Computed values

DFT (PBEsol) run on rhombohedral InGaF₆ [R-3] finished: shear modulus (Hill average) = 30.37 GPa, Young's modulus (Hill average) = 66.80 GPa, elastic constant C11 = 58.46 GPa, elastic constant C12 = -11.78 GPa, elastic constant C13 = 27.22 GPa